Relaxed structures from a DFT study of Ru substituting for Al at the Σ7 (321)[-111] symmetric tilt grain boundary in CsCl-type NiAl

They can include metastable forms and reference structures, such as a clean host or a free molecule. Learned potentials proposed many of the starting structures, and made any amorphous part.

A slab (Al101Ni102Ru), relaxed in r2SCAN with the first 30 atoms held:
204
Lattice="8.267 -6.1864 0 6.6136 6.1864 0 0 0 38.38" pbc="T T F"
Al 2.469 1.008 17.353
Al 7.429 1.008 17.353
Al 12.389 1.008 17.353
Ni 3.372 -1.266 17.664
Ni 8.333 -1.266 17.664
Ni 13.293 -1.266 17.664
Al 5.861 -1.213 17.665
Al 10.822 -1.213 17.665
Al 7.515 4.973 17.665
Ni 8.164 -5.253 17.869
Ni 4.858 0.933 17.869
Ni 9.818 0.933 17.869
Al 9.157 -3.253 18.703
Ni 6.627 -3.219 18.742
Al 5.85 2.933 18.703
Al 10.81 2.933 18.703
Ni 3.32 2.967 18.742
Ni 8.281 2.967 18.742
Ni 4.914 -1.077 19.807
Ni 9.875 -1.077 19.807
Al 2.439 -1.022 19.806
Al 7.399 -1.022 19.806
Al 12.36 -1.022 19.806
Ni 6.568 5.109 19.807
Al 7.417 -4.951 20.29
Al 4.11 1.235 20.29
Al 9.071 1.235 20.29
Ni 1.628 1.28 20.394
Ni 6.588 1.28 20.394
Ni 11.548 1.28 20.394
Al 7.551 0.949 6.447
Al 12.498 0.938 6.488
Al 2.594 0.925 6.63
Ni 5.074 0.889 6.559
Ni 9.977 0.894 6.635
Ni 8.315 -5.301 6.67
Al 10.866 -1.242 7.1
Al 7.534 4.906 7.104
Al 5.908 -1.234 7.195
Ni 3.392 -1.296 7.263
Ni 8.391 -1.175 7.304
Ni 13.345 -1.18 7.307
Al 9.213 -3.415 7.832
Ni 6.765 -3.42 7.94
Al 5.896 2.743 7.852
Al 10.873 2.729 7.851
Ni 8.413 2.773 7.932
Ni 3.482 2.855 7.897
Ru 4.207 0.529 8.734
Ni 1.632 0.488 8.824
Al 9.194 0.536 8.788
Al 14.12 0.541 8.804
Ni 6.761 0.586 8.752
Ni 11.651 0.551 8.786
Ni 5.092 -1.776 9.469
Al 7.559 -1.674 9.486
Ni 10.046 -1.715 9.471
Al 12.514 -1.657 9.492
Al 2.622 -1.647 9.484
Ni 6.74 4.484 9.472
Al 2.657 2.255 10.163
Al 7.585 2.319 10.236
Ni 5.142 2.368 10.243
Al 5.919 -3.889 10.25
Ni 8.419 -3.868 10.264
Ni 10.059 2.305 10.275
Al 5.817 0.098 10.951
Ni 8.342 0.089 11.033
Al 10.824 0.079 11.037
Al 0.888 0.074 11.062
Ni 3.342 0.07 11.065
Ni 13.293 0.091 11.052
Al 4.234 -2.113 11.807
Ni 6.711 -2.109 11.764
Al 9.196 -2.111 11.792
Ni 11.658 -2.138 11.759
Al 5.886 4.076 11.806
Ni 8.369 4.052 11.78
Ni 10.011 -4.306 12.52
Al 4.227 1.86 12.541
Ni 6.696 1.863 12.531
Al 7.532 -4.32 12.555
Al 9.183 1.855 12.561
Ni 11.654 1.866 12.555
Al 2.59 -0.357 13.298
Al 7.548 -0.355 13.284
Al 12.503 -0.366 13.294
Ni 5.094 -0.329 13.32
Ni 10.033 -0.34 13.334
Ni 6.716 5.847 13.348
Al 5.886 -2.552 14.075
Ni 8.366 -2.599 14.116
Al 10.845 -2.561 14.074
Ni 5.056 3.588 14.132
Al 7.536 3.625 14.078
Ni 10.016 3.581 14.134
Ni 6.632 -4.758 14.829
Ni 3.329 1.429 14.834
Ni 8.285 1.424 14.837
Al 9.16 -4.792 14.887
Al 5.85 1.393 14.889
Al 10.808 1.387 14.901
Ni 1.854 -0.79 15.538
Ni 6.814 -0.788 15.539
Ni 11.772 -0.793 15.541
Al 4.279 -0.727 15.568
Al 9.235 -0.733 15.574
Al 5.929 5.464 15.583
Ni 5.028 -3.037 16.343
Ni 9.987 -3.038 16.345
Ni 6.68 3.15 16.345
Al 7.51 -3.149 16.425
Al 4.202 3.036 16.429
Al 9.161 3.037 16.429
Al 4.008 -2.751 21.328
Ni 6.446 -2.78 21.261
Al 8.968 -2.751 21.327
Ni 11.406 -2.78 21.26
Al 5.661 3.436 21.327
Ni 8.099 3.406 21.26
Al 0.785 -0.502 21.992
Ni 3.281 -0.479 21.968
Al 5.745 -0.503 21.992
Ni 8.24 -0.479 21.968
Al 10.705 -0.502 21.992
Ni 13.201 -0.479 21.968
Ni 8.153 -4.515 22.728
Ni 4.846 1.671 22.727
Ni 9.806 1.671 22.728
Al 2.381 1.669 22.752
Al 7.341 1.668 22.752
Al 12.301 1.669 22.752
Ni 4.89 -2.286 23.545
Al 7.353 -2.288 23.516
Ni 9.85 -2.286 23.544
Al 12.313 -2.288 23.516
Ni 6.543 3.9 23.543
Al 9.007 3.899 23.516
Ni 1.589 -0.087 24.286
Al 4.06 -0.08 24.293
Ni 6.549 -0.087 24.286
Al 9.02 -0.08 24.294
Ni 11.51 -0.087 24.286
Al 13.98 -0.08 24.294
Al 9 -4.068 25.035
Al 5.693 2.119 25.035
Al 10.653 2.118 25.036
Ni 6.522 -4.063 25.052
Ni 3.216 2.123 25.052
Ni 8.176 2.123 25.052
Ni 3.231 -1.849 25.814
Al 5.711 -1.846 25.833
Ni 8.191 -1.849 25.815
Al 10.671 -1.846 25.832
Ni 4.884 4.337 25.815
Al 7.365 4.34 25.832
Ni 8.175 -5.825 26.603
Al 2.395 0.36 26.588
Ni 4.869 0.362 26.602
Al 7.355 0.36 26.588
Ni 9.829 0.362 26.603
Al 12.316 0.36 26.588
Ni 4.845 -3.622 27.324
Al 7.336 -3.621 27.34
Ni 9.805 -3.622 27.324
Al 4.029 2.565 27.34
Ni 6.498 2.565 27.324
Al 8.989 2.565 27.34
Al 4.06 -1.401 28.136
Ni 6.553 -1.397 28.136
Al 9.02 -1.401 28.136
Ni 11.513 -1.397 28.136
Al 5.714 4.785 28.136
Ni 8.206 4.789 28.135
Al 9.003 -5.382 28.885
Ni 3.228 0.773 28.906
Al 5.697 0.805 28.885
Ni 8.188 0.773 28.906
Al 10.657 0.805 28.885
Ni 13.148 0.773 28.906
Al 5.676 -3.171 29.576
Ni 8.149 -3.157 29.598
Al 10.636 -3.171 29.576
Ni 4.843 3.03 29.598
Al 7.33 3.016 29.576
Ni 9.803 3.03 29.598
Ni 4.909 -0.939 30.439
Ni 9.869 -0.939 30.439
Ni 6.562 5.247 30.439
Al 2.398 -0.943 30.557
Al 7.358 -0.943 30.557
Al 12.318 -0.943 30.557
Ni 1.572 1.298 31.058
Ni 6.532 1.298 31.058
Ni 11.492 1.298 31.058
Al 7.364 -4.97 31.259
Al 4.057 1.216 31.259
Al 9.018 1.216 31.259
Ni 6.455 -2.83 31.722
Ni 11.415 -2.831 31.722
Ni 8.108 3.356 31.722
Al 4.02 -2.767 31.887
Al 8.981 -2.767 31.887
Al 5.674 3.419 31.887

A slab (Al101Ni102Ru), relaxed in r2SCAN with the first 30 atoms held:
204
Lattice="8.267 -6.1864 0 6.6136 6.1864 0 0 0 38.38" pbc="T T F"
Al 2.469 1.008 17.353
Al 7.429 1.008 17.353
Al 12.389 1.008 17.353
Ni 3.372 -1.266 17.664
Ni 8.333 -1.266 17.664
Ni 13.293 -1.266 17.664
Al 5.861 -1.213 17.665
Al 10.822 -1.213 17.665
Al 7.515 4.973 17.665
Ni 8.164 -5.253 17.869
Ni 4.858 0.933 17.869
Ni 9.818 0.933 17.869
Al 9.157 -3.253 18.703
Ni 6.627 -3.219 18.742
Al 5.85 2.933 18.703
Al 10.81 2.933 18.703
Ni 3.32 2.967 18.742
Ni 8.281 2.967 18.742
Ni 4.914 -1.077 19.807
Ni 9.875 -1.077 19.807
Al 2.439 -1.022 19.806
Al 7.399 -1.022 19.806
Al 12.36 -1.022 19.806
Ni 6.568 5.109 19.807
Al 7.417 -4.951 20.29
Al 4.11 1.235 20.29
Al 9.071 1.235 20.29
Ni 1.628 1.28 20.394
Ni 6.588 1.28 20.394
Ni 11.548 1.28 20.394
Al 2.546 0.943 6.487
Al 7.506 0.943 6.487
Al 12.466 0.943 6.487
Ni 8.287 -5.303 6.646
Ni 4.98 0.883 6.646
Ni 9.94 0.883 6.646
Al 5.888 -1.257 7.113
Al 10.848 -1.258 7.113
Al 7.541 4.929 7.114
Ni 3.403 -1.179 7.311
Ni 8.363 -1.179 7.311
Ni 13.323 -1.179 7.311
Al 9.189 -3.422 7.82
Al 5.882 2.764 7.82
Al 10.842 2.764 7.82
Ni 6.739 -3.413 7.936
Ni 3.433 2.773 7.936
Ni 8.393 2.773 7.936
Al 4.208 0.54 8.791
Al 9.168 0.54 8.791
Al 14.129 0.54 8.791
Ni 1.72 0.553 8.775
Ni 6.68 0.553 8.775
Ni 11.64 0.553 8.775
Al 2.571 -1.677 9.488
Ni 5.059 -1.708 9.463
Al 7.531 -1.677 9.488
Ni 10.019 -1.708 9.463
Al 12.491 -1.677 9.488
Ni 6.713 4.478 9.463
Al 5.895 -3.88 10.235
Al 2.589 2.306 10.235
Al 7.549 2.306 10.235
Ni 8.39 -3.879 10.257
Ni 5.083 2.307 10.257
Ni 10.044 2.307 10.257
Al 0.907 0.08 11.031
Ni 3.385 0.081 11.031
Al 5.867 0.08 11.031
Ni 8.345 0.081 11.031
Al 10.828 0.08 11.031
Ni 13.305 0.081 11.031
Al 4.228 -2.114 11.798
Ni 6.705 -2.129 11.772
Al 9.189 -2.114 11.798
Ni 11.665 -2.129 11.772
Al 5.882 4.072 11.798
Ni 8.358 4.057 11.772
Ni 9.999 -4.316 12.544
Ni 6.692 1.87 12.544
Ni 11.653 1.87 12.544
Al 7.527 -4.33 12.554
Al 4.22 1.856 12.553
Al 9.18 1.856 12.553
Al 2.592 -0.36 13.29
Al 7.552 -0.36 13.29
Al 12.512 -0.36 13.29
Ni 5.08 -0.337 13.335
Ni 10.04 -0.337 13.335
Ni 6.733 5.85 13.335
Al 5.885 -2.558 14.078
Ni 8.365 -2.602 14.128
Al 10.845 -2.558 14.078
Ni 5.058 3.585 14.127
Al 7.538 3.629 14.078
Ni 10.018 3.585 14.127
Ni 6.634 -4.76 14.835
Ni 3.327 1.426 14.834
Ni 8.287 1.427 14.834
Al 9.156 -4.796 14.897
Al 5.849 1.391 14.897
Al 10.81 1.391 14.897
Ni 1.854 -0.791 15.539
Ni 6.814 -0.79 15.539
Ni 11.775 -0.791 15.539
Al 4.277 -0.73 15.574
Al 9.237 -0.729 15.575
Al 5.93 5.457 15.575
Ni 5.026 -3.038 16.346
Ni 9.987 -3.038 16.346
Ni 6.68 3.148 16.346
Al 7.508 -3.149 16.428
Al 4.202 3.037 16.428
Al 9.162 3.037 16.428
Al 4.007 -2.751 21.328
Ni 6.445 -2.779 21.26
Ni 11.405 -2.779 21.26
Al 8.966 -2.75 21.327
Al 5.663 3.437 21.328
Ni 8.1 3.407 21.262
Al 0.785 -0.501 21.993
Ni 3.28 -0.48 21.969
Al 5.745 -0.502 21.994
Ni 8.239 -0.477 21.969
Al 10.704 -0.501 21.993
Ni 13.201 -0.476 21.965
Ni 8.151 -4.514 22.728
Al 2.377 1.668 22.749
Ni 4.842 1.672 22.721
Ni 9.804 1.671 22.728
Al 7.339 1.67 22.755
Al 12.299 1.671 22.75
Ni 4.889 -2.285 23.543
Al 7.352 -2.287 23.518
Ni 9.845 -2.285 23.543
Al 12.312 -2.284 23.512
Ni 6.545 3.905 23.547
Al 9.005 3.898 23.52
Ni 1.586 -0.088 24.294
Al 4.058 -0.08 24.295
Ni 6.544 -0.084 24.294
Al 9.017 -0.079 24.297
Ni 11.507 -0.081 24.285
Al 13.98 -0.076 24.291
Ni 6.519 -4.064 25.049
Al 8.999 -4.068 25.04
Ni 3.215 2.126 25.036
Al 5.691 2.121 25.033
Al 10.649 2.119 25.038
Ni 8.17 2.123 25.06
Ni 3.23 -1.851 25.821
Ni 8.196 -1.858 25.822
Al 5.711 -1.845 25.831
Al 10.67 -1.843 25.828
Ni 4.886 4.346 25.803
Al 7.366 4.341 25.848
Ni 8.165 -5.827 26.608
Al 2.391 0.36 26.585
Ni 4.878 0.361 26.604
Al 7.356 0.357 26.593
Ni 9.83 0.363 26.61
Al 12.312 0.363 26.59
Ni 4.843 -3.61 27.323
Al 7.334 -3.623 27.338
Ni 9.804 -3.617 27.337
Al 4.026 2.576 27.309
Ni 6.499 2.552 27.327
Al 8.988 2.57 27.344
Ni 6.55 -1.403 28.125
Al 9.021 -1.402 28.139
Ni 11.505 -1.396 28.133
Al 5.718 4.786 28.136
Al 4.065 -1.389 28.156
Ni 8.221 4.793 28.171
Ni 3.203 0.807 28.846
Al 8.997 -5.392 28.902
Al 5.663 0.804 28.913
Ni 8.186 0.778 28.895
Al 10.656 0.812 28.881
Ni 13.147 0.774 28.907
Ni 4.829 3.043 29.544
Al 5.675 -3.177 29.575
Ni 8.148 -3.168 29.592
Al 10.647 -3.183 29.597
Al 7.322 3.002 29.58
Ni 9.797 3.041 29.604
Ni 9.879 -0.927 30.436
Ni 4.978 -0.969 30.493
Al 7.392 -0.964 30.523
Ni 6.572 5.214 30.455
Al 12.325 -0.955 30.552
Al 2.467 -0.857 30.631
Ni 6.578 1.222 31.06
Ni 1.53 1.338 31.089
Ni 11.497 1.291 31.058
Al 9.033 1.228 31.243
Ru 4.078 1.256 31.192
Al 7.362 -4.982 31.265
Ni 6.464 -2.836 31.72
Ni 8.113 3.379 31.704
Ni 11.346 -2.81 31.759
Al 4.029 -2.772 31.895
Al 8.949 -2.736 31.897
Al 5.614 3.292 31.865

A slab (Al101Ni102Ru, net moment 1.3 μB), relaxed in r2SCAN with the first 30 atoms held:
204
Lattice="8.267 -6.1864 0 6.6136 6.1864 0 0 0 38.38" pbc="T T F"
Al 2.469 1.008 17.353
Al 7.429 1.008 17.353
Al 12.389 1.008 17.353
Ni 3.372 -1.266 17.664
Ni 8.333 -1.266 17.664
Ni 13.293 -1.266 17.664
Al 5.861 -1.213 17.665
Al 10.822 -1.213 17.665
Al 7.515 4.973 17.665
Ni 8.164 -5.253 17.869
Ni 4.858 0.933 17.869
Ni 9.818 0.933 17.869
Al 9.157 -3.253 18.703
Ni 6.627 -3.219 18.742
Al 5.85 2.933 18.703
Al 10.81 2.933 18.703
Ni 3.32 2.967 18.742
Ni 8.281 2.967 18.742
Ni 4.914 -1.077 19.807
Ni 9.875 -1.077 19.807
Al 2.439 -1.022 19.806
Al 7.399 -1.022 19.806
Al 12.36 -1.022 19.806
Ni 6.568 5.109 19.807
Al 7.417 -4.951 20.29
Al 4.11 1.235 20.29
Al 9.071 1.235 20.29
Ni 1.628 1.28 20.394
Ni 6.588 1.28 20.394
Ni 11.548 1.28 20.394
Al 2.546 0.943 6.488
Al 7.506 0.943 6.488
Al 12.467 0.943 6.488
Ni 8.287 -5.304 6.647
Ni 4.981 0.883 6.647
Ni 9.941 0.883 6.647
Al 5.888 -1.258 7.115
Al 10.848 -1.257 7.114
Al 7.542 4.929 7.114
Ni 3.403 -1.179 7.312
Ni 8.363 -1.179 7.312
Ni 13.323 -1.179 7.312
Al 9.189 -3.422 7.82
Al 5.882 2.764 7.82
Al 10.842 2.764 7.821
Ni 6.74 -3.413 7.937
Ni 3.433 2.773 7.937
Ni 8.393 2.773 7.937
Al 4.208 0.54 8.791
Al 9.169 0.54 8.791
Al 14.129 0.54 8.791
Ni 1.72 0.553 8.775
Ni 6.68 0.553 8.776
Ni 11.64 0.553 8.776
Al 2.571 -1.677 9.488
Ni 5.059 -1.708 9.464
Al 7.531 -1.677 9.488
Ni 10.019 -1.708 9.464
Al 12.491 -1.677 9.488
Ni 6.713 4.478 9.463
Al 5.896 -3.88 10.235
Al 2.589 2.306 10.235
Al 7.549 2.306 10.235
Ni 8.39 -3.879 10.258
Ni 5.084 2.307 10.258
Ni 10.044 2.307 10.258
Al 0.907 0.08 11.031
Ni 3.385 0.081 11.032
Al 5.867 0.08 11.031
Ni 8.345 0.081 11.032
Al 10.828 0.08 11.031
Ni 13.305 0.081 11.032
Al 4.228 -2.114 11.799
Ni 6.705 -2.129 11.773
Al 9.188 -2.114 11.799
Ni 11.665 -2.129 11.772
Al 5.882 4.072 11.799
Ni 8.358 4.057 11.773
Ni 9.999 -4.316 12.544
Ni 6.692 1.87 12.544
Ni 11.652 1.87 12.544
Al 7.527 -4.33 12.554
Al 4.22 1.856 12.554
Al 9.18 1.856 12.554
Al 2.591 -0.36 13.29
Al 7.552 -0.36 13.29
Al 12.512 -0.36 13.29
Ni 5.079 -0.336 13.335
Ni 10.04 -0.336 13.335
Ni 6.733 5.85 13.335
Al 5.884 -2.557 14.078
Ni 8.364 -2.602 14.127
Al 10.845 -2.558 14.078
Ni 5.058 3.585 14.127
Al 7.538 3.629 14.078
Ni 10.018 3.585 14.127
Ni 6.634 -4.76 14.834
Ni 3.327 1.426 14.835
Ni 8.287 1.427 14.834
Al 9.156 -4.796 14.896
Al 5.85 1.391 14.897
Al 10.81 1.391 14.897
Ni 1.854 -0.791 15.54
Ni 6.814 -0.79 15.54
Ni 11.774 -0.791 15.539
Al 4.277 -0.73 15.574
Al 9.237 -0.729 15.575
Al 5.93 5.457 15.575
Ni 5.026 -3.038 16.346
Ni 9.987 -3.038 16.345
Ni 6.68 3.148 16.346
Al 7.508 -3.149 16.428
Al 4.201 3.037 16.428
Al 9.161 3.037 16.428
Al 4.008 -2.751 21.328
Ni 6.447 -2.779 21.261
Ni 11.406 -2.78 21.261
Al 8.969 -2.748 21.328
Al 5.663 3.437 21.328
Ni 8.101 3.406 21.264
Al 0.783 -0.501 21.993
Ni 3.28 -0.48 21.968
Al 5.745 -0.502 21.995
Ni 8.241 -0.478 21.971
Al 10.703 -0.501 21.99
Ni 13.199 -0.478 21.964
Ni 8.15 -4.511 22.725
Al 2.376 1.667 22.749
Ni 4.842 1.671 22.722
Ni 9.802 1.672 22.727
Al 12.298 1.67 22.749
Al 7.339 1.668 22.756
Ni 4.889 -2.287 23.545
Al 7.354 -2.285 23.517
Ni 9.852 -2.282 23.548
Al 12.314 -2.286 23.515
Ni 6.54 3.903 23.548
Al 9.005 3.898 23.521
Ni 1.58 -0.084 24.292
Al 4.056 -0.082 24.292
Ni 6.547 -0.091 24.296
Al 9.02 -0.076 24.303
Ni 11.506 -0.086 24.274
Al 13.976 -0.078 24.287
Ni 6.519 -4.059 25.041
Al 8.998 -4.062 25.037
Ni 3.21 2.125 25.036
Al 5.689 2.115 25.032
Al 10.648 2.114 25.037
Ni 8.168 2.125 25.063
Ni 3.233 -1.854 25.823
Al 5.711 -1.85 25.838
Ni 8.194 -1.845 25.826
Al 10.679 -1.837 25.84
Ni 4.895 4.335 25.814
Al 7.365 4.342 25.837
Ni 8.177 -5.827 26.587
Ni 4.871 0.35 26.595
Al 2.394 0.363 26.582
Al 7.356 0.36 26.598
Ni 9.829 0.359 26.625
Al 12.311 0.359 26.571
Al 7.34 -3.606 27.325
Ni 9.814 -3.601 27.329
Al 4.026 2.561 27.311
Ni 6.497 2.57 27.318
Al 8.99 2.562 27.344
Ni 11.453 2.558 27.324
Al 4.057 -1.404 28.14
Ni 11.527 -1.401 28.148
Ni 8.206 4.79 28.134
Ni 6.552 -1.396 28.155
Al 9.017 -1.397 28.164
Al 5.695 4.796 28.163
Ni 13.167 0.83 28.82
Al 9.014 -5.367 28.859
Ni 3.232 0.785 28.88
Al 5.7 0.795 28.884
Ni 8.185 0.786 28.914
Al 10.678 0.769 28.92
Ni 4.827 2.967 29.541
Al 5.654 -3.179 29.581
Ni 8.125 -3.171 29.608
Al 10.635 -3.148 29.59
Al 7.324 3.017 29.568
Ni 9.795 3.021 29.595
Ni 6.614 5.276 30.4
Al 2.41 -0.934 30.536
Ni 4.898 -0.936 30.45
Ni 9.82 -0.944 30.514
Al 7.337 -0.932 30.581
Ru 12.357 -0.933 30.583
Ni 1.538 1.294 31.046
Ni 6.49 1.344 31.071
Ni 11.429 1.297 31.096
Al 7.286 -5.04 31.23
Al 4.017 1.241 31.253
Al 8.976 1.237 31.276
Ni 6.432 -2.852 31.725
Ni 11.328 -2.803 31.741
Ni 8.072 3.384 31.718
Al 5.59 3.541 31.82
Al 8.929 -2.801 31.905
Al 3.985 -2.747 31.883
